At the Boltzmann equation in PET-MAD, on a structure that the potential relaxed and DFT didn't level, CdBeTe2 (#160) (temperature: 300) shows a κ_C/(κ_P + κ_C) at 300 K (phonon BTE, ML potential) of 0.62 %, a four-phonon scattering fraction for heat-carrying phonons at 300 K (BTE, MLIP) of 17.0 %, a Λ at κ_cum/κ_L = 0.5 (MLP-based phonon BTE, 300 K) of 80.8 nm, a lattice thermal conductivity along the a axis at 300 K from the Boltzmann transport equation with a machine learning interatomic potential of 8.36 W/m-K, a κ_L along b at 300 K (BTE, MLIP) of 8.36 W/m-K and a c-axis lattice thermal conductivity at 300 K from the Boltzmann transport equation with a machine-learned potential of 7.23 W/m-K.

According to r²SCAN+rVV10, the (100) facet of CaPbCu2SnTe4 (#1) has a γ_surf of 0.46 J/m².

According to r2SCAN, NiTaVO6 (#12) has a mass density of 6.66 g/cm³, an energy relative to competing phases of 47 meV per atom and an energy of cohesion of 6.26 eV/atom.

At the HSE06 level, Re6RuOs (#187) shows a mass density of 20.50 g/cm³ and an energy relative to competing phases of 7 meV per atom.

At the r²SCAN+rVV10 level, Hg2PoSe (#65) shows a mass density of 8.16 g/cm³, an energy relative to competing phases of 85 meV per atom, an energy of cohesion of 1.72 eV/atom and a DOS(E_F) of 0.02 per eV per atom.

According to r2SCAN, Cd2GeSiP4 (#82) has a max. principal κ_L (300 K, BTE, r2SCAN) of 13.32 W/m-K.

According to r2SCAN, Sc5MgB4N4 (#166) has a mass density of 3.81 g/cm³, an energy relative to competing phases of 79 meV per atom, an energy of cohesion of 6.11 eV/atom and a DOS(E_F) of 0.08 per eV per atom.

According to r2SCAN, the (120) facet of LiY2AlB8 (#38) has a γ_surf of 2.00 J/m².